* BaFeSi4O10 (P21212): r²SCAN+U (remark: the magnetic order is undecided) total magnetic moment per atom 0.25 μ_B/atom
* MgAl<sub>2</sub>Se<sub>4</sub> (I-4): PBE average volume per atom 26.2 A^3/atom
* selenium monosulfide (SeS) (C2): r²SCAN+rVV10 average volume per atom 26.2 A^3/atom
* CsRbAgAu (F-43m): r²SCAN average volume per atom 38.8 A^3/atom